Computed values

With transition-state theory on HSE06-D3(BJ)//r²SCAN+rVV10 with a ωB97M-V cluster correction, we obtain for the reaction O-AlMeCl* + H2O2 → O-AlCl(OOH)* + CH4 (co-reactant's ligand exchange; following O-H* + AlMe2Cl → O-AlMeCl* + CH4; the grafted Al is bonded to one O and one OH of the surface) on (101) surface of α-cristobalite SiO2 with 4.9 Q³ silanols per nm² (calculated in a cell of 1.63 square nanometers) (remark: r2SCAN+rVV10 missed its lab check on barriers) a log10(r/s⁻¹) per free site from the gas at 1 Torr and 100 °C of -3.9, a log10(r/s⁻¹) per free site from the gas at 1 Torr and 200 °C of -3.0, a log10(r/s⁻¹) per free site from the gas at 1 Torr and 300 °C of -2.3, a log10(r/s⁻¹) per free site from the gas at 1 Torr and 400 °C of -1.9, a log10 surface reaction rate constant (s⁻¹, from the adsorbed state, 100 °C) of -2.6 and a log10 surface reaction rate constant (s⁻¹, from the adsorbed state, 200 °C) of 0.5.
With transition-state theory on HSE06-D3(BJ)//r²SCAN+rVV10, we obtain for the etch step (*Ge)2(*GeH)Ge(SH) + HF(g) → (*Ge)2(*GeH)GeF + H2S(g) (HF replacing SH) on (2×1)-reconstructed Ge(100) surface with one SH/H pair on every dimer and all SH on the same side of the row (at the Ge initially bonded to S at 2.27 Å and to Ge at 2.45, 2.46 and 2.51 Å, breaking its 2.27 Å bond, 1.28 nm² cell) (remark: r2SCAN+rVV10 missed its lab check on barriers) a log10(r/s⁻¹) for barrier crossing per vacant site from the gas at 1 Torr and 25 °C of -11.8, a log10(r/s⁻¹) for barrier crossing per vacant site from the gas at 1 Torr and 250 °C of -5.5, a log10(r/s⁻¹) for barrier crossing per vacant site from the gas at 1 Torr and 600 °C of -2.1, a log10 of the elementary-step rate constant in s⁻¹ from the adsorbed state at T = 25 °C of -8.8, a log10 of the elementary-step rate constant in s⁻¹ from the adsorbed state at T = 250 °C of 0.3 and a log10 of the elementary-step rate constant in s⁻¹ from the adsorbed state at T = 600 °C of 5.2.
Calculations on the etch step (*Si)3Si(OH) + HCl(g) → (*Si)2SiCl(OH) + *SiH (HCl breaking the Si-Si back bond) on OH-functionalized silicon (111) with a single Si-OH bond at each outermost atom (computational cell spanning 1.15 nm² in the surface plane) with transition-state theory on HSE06-D3(BJ)//r²SCAN+rVV10 with a ωB97M-V cluster correction (remark: r2SCAN+rVV10 missed its lab check on barriers; a higher saddle may lie on the way; a lower path may exist; the saddle covers only a later part of the step) yield a log10(r/s⁻¹) for barrier crossing per vacant site from the gas at 1 Torr and 25 °C of -19.0, a log10(r/s⁻¹) for barrier crossing per vacant site from the gas at 1 Torr and 250 °C of -9.8, a log10(r/s⁻¹) for barrier crossing per vacant site from the gas at 1 Torr and 600 °C of -4.8, a log10 of the elementary-step rate constant in s⁻¹ from the adsorbed state at T = 25 °C of -14.8, a log10 of the elementary-step rate constant in s⁻¹ from the adsorbed state at T = 250 °C of -2.7 and a log10 of the elementary-step rate constant in s⁻¹ from the adsorbed state at T = 600 °C of 3.7.